DFT results

According to r²SCAN+D3(BJ), triclinic InS (P1̄) has a unit-cell parameter a of 3.952 Å, a lattice constant b of 4.431 Å, a cell length c of 6.104 Å, a density of 5.155 g/cc, a mean NN distance of 2.547 Å and an average distance between S and its 3 nearest neighbours of 2.565 Å. In the lab, InS (Pnnm) shows a density of 5.18 g/cm³.

According to r2SCAN, Ag(Pt) (site 2 of 3) in tetragonal Pt₃Al (P4/mbm) (1 in 24) has a unit-cell parameter a of 5.471 Å, a cell length c of 7.912 Å, an average nearest-neighbor distance at the 13-coordinate dopant site of 2.841 Å and a lattice volume change on a per-atom basis of 0.377 %.

According to r2SCAN, Ru(Ga) in MAX-phase Ti₂GaN (1 in 8) has a unit-cell parameter a of 2.994 Å, a cell length c of 13.22 Å, an average nearest-neighbor distance at the 12-coordinate dopant site of 2.861 Å and a lattice volume change on a per-atom basis of -0.538 %.

According to r2SCAN, Ag(Pt) in cubic LaPt₄Zn (F4̄3m) (1 in 16) has a unit-cell parameter a of 7.632 Å, an average nearest-neighbor distance at the 6-coordinate dopant site of 2.731 Å and a lattice volume change on a per-atom basis of 0.683 %.